First-principles data

cubic Au7Pt (Fm-3m), (111) surface by r2SCAN → γ_surf 0.99 J/m2
Y4Hf3O12 (P-1) by DD-RSH-CAM with spin-orbit coupling → calculated bandgap energy 7.51 eV
tetragonal ordered Ga0.5Al0.5Sb (I-42d) by HSEsol → high-frequency relative permittivity 11.55, lowest Γ-point optical vibrational wavenumber 63 cm⁻¹, highest optical phonon frequency for q → 0 including the nonanalytic term 330 cm⁻¹
YScV2O8 (I-4m2) by r²SCAN+U → bulk modulus K 149 GPa
Ta2W5 (I4/mmm) by r2SCAN → bulk modulus K 287 GPa
kesterite Cu2ZnGeS4 (I-4) by r²SCAN+rVV10 → bulk modulus K 87 GPa
tetragonal BeHo5S4 (I4/m) by isotropic Eliashberg theory in r²SCAN → r2SCAN superconducting transition temperature from isotropic Eliashberg theory 0.0 K
LiV3O6 (R3) by r²SCAN+U → lowest Γ-point optical vibrational wavenumber 200 cm⁻¹
tetragonal Y4P3S (I4/mmm) by r²SCAN+rVV10 → calculated bandgap energy 0.00 eV
orthorhombic Cd2CaSe3 (Imm2) by r²SCAN+rVV10 → E_form -1.13 eV/atom
8H hexagonal perovskite TaCrBa2O6, (11-20) surface by r²SCAN+U → γ_surf 1.30 J/m2
tetragonal Bi2Sr5O2 (P4/mmm) by Boltzmann equation in r²SCAN+rVV10 → fraction of the phonon thermal conductivity carried by interband tunneling at 300 K (r2SCAN BTE) 6.38 %, κ_ph anisotropy ratio (max/min, 300 K, r2SCAN-BTE) 1.20, 300 K lattice thermal conductivity (LTC) in the lowest-κ direction from r2SCAN Boltzmann transport calculations 2.18 W m⁻¹ K⁻¹, mean phonon Γ/ω at 300 K (r2SCAN BTE) 4.11 %, isotropic average of the lattice thermal conductivity tensor at 300 K (Boltzmann transport, r2SCAN meta-GGA) 2.47 W m⁻¹ K⁻¹